Simulation summary

formula, symmetry, system, theory, remark, result
YInGeSiO7, P1, -, SevenNet-0 (machine-learned potential), -, shear modulus (Hill average) 47.41 GPa; Young's modulus (Hill average) 126.4 GPa; highest zone-centre vibration of the computed cell 957.1 cm⁻¹; energy of mixing from Y2GeSiO7 and In2GeSiO7 in the Cm structure 0.005 meV/atom
Al3Co, Pm-3m, -, PBEsol, -, bulk modulus 137 GPa
TaW3Si8, Cmmm, "(010) surface, 7.9 Å film", LDA, doubtful: it includes the strain energy of another functional's geometry, surface energy 2.72 J/m2
Ta2VC3, Immm, "(001) facet, 4.6 Å slab", r2SCAN, -, density of states within about 0.2 eV of the Fermi level 0.666 states/eV per atom
ordered PtS1.5Te0.5, P3m1, "As_S (site 2 of 3), on 1 of 12 sublattice sites", PET-OMat-S (machine-learned potential), doubtful: it includes the strain energy of another functional's geometry, substitution energy 0.09 eV
InGaO3, R-3, "(0001) facet, 4.8 Å slab", PBE0@PBE, -, electron affinity 3.50 eV
zincblende GaAs, F-43m, "Sb_As, on 1 of 16 sublattice sites", PET-OMat-S (machine-learned potential), -, substitution energy 0.55 eV
AuCuSb, Pmm2, "(010) facet, 6.3 Å slab", LDA, -, work function 4.71 eV